SrPd7 (Fm-3m); SevenNet-l3i5 (machine-learned potential); G_Hill: 32.84 GPa; Hill-averaged Young's modulus: 90.93 GPa; second-order elastic constant C11: 152.1 GPa; second-order elastic constant C12: 120.4 GPa; second-order elastic constant C44: 53.26 GPa; VRH Poisson's ratio: 0.384
trigonal Au4Ge4BiSb3 (#156); TPSS; calculated band gap Eg: 0.00 eV
LuCuSn (P63mc); HSE06; electronic DOS in a window of about ±0.2 eV centered on the Fermi energy: 0.106 states/eV per atom
Ca3AlO (Pm-3m), +1% uniaxial strain along [110], other dimensions held; MACE-MPA-0 (machine-learned potential) (remark: without LO-TO splitting); top zone-centre optical mode: 260 cm-1
Sr4ZnCdBi4 (Cm); r2SCAN+rVV10; volume: 34.1 Å³ per atom
cubic Al2NiMo (#225), (001) biaxial strain, ε = +1%; LDA (remark: doubtful); E(ε) − E(0): 1.719 meV per atom
orthorhombic CoRhMo2 (#47), +2.4% uniaxial strain parallel to [001]; PBEsol; electronic DOS in a window of about ±0.2 eV centered on the Fermi energy: 0.658 states/eV per atom; average electron speed at the Fermi level: 4.553 10⁵ m/s; E(ε) − E(0): 10.53 meV per atom; uniaxial tensile stress (negative in compression): 9.983 GPa
MoWCo6 (Cmmm); PBEsol; average distance d_avg from W to the 12 nearest atoms: 2.517 Å
Mg2CdZn2O5 (R3m); PBEsol; volume: 12.6 Å³ per atom
hexagonal ScFrO2 (#194); PBEsol; orientationally averaged effective hole mass (harmonic average): 0.784 m₀; G_Hill: 50.82 GPa; Hill-averaged Young's modulus: 130.6 GPa; second-order elastic constant C11: 219.8 GPa; second-order elastic constant C12: 73.80 GPa
tetragonal TaIn2KSe4 (#121); r2SCAN+D3(BJ); orientationally averaged effective hole mass (harmonic average): 0.495 m₀; largest normal-mode wavenumber at the simulation cell's Brillouin-zone center: 277.6 cm-1
CrB-type TaB, under +1.5% shear between [100] and [010]; MACE-MPA-0 (machine-learned potential); lowest zone-centre optic mode frequency (negative when imaginary): 162.1 cm-1
monoclinic HgSn2Pb2Te5 (#8); PBEsol; bulk elastic modulus: 37 GPa
cubic Hf3Sb (#221); r2SCAN; formation energy per atom: -0.30 eV per atom
rhombohedral SnNiO3 (#148), -1.5% uniaxial strain parallel to [11-20]; PBEsol (remark: without LO-TO splitting); top zone-centre optical mode: 591 cm-1
rhombohedral ScLu2F9 (#148); PET-MAD-S 1.6 (machine-learned potential); aggregate shear-wave velocity VS: 2.726 km s⁻¹; Debye temperature ΘD from the average sound velocity: 383.8 K